Sc3SeS3 (Cm); DFT (r2SCAN); v$_{F}$ (rms) 3.06 10⁵ m/s; plasma energy along the a direction 2.13 eV; b-axis plasma frequency 2.82 eV; c-axis plasma energy ħω_p 0.93 eV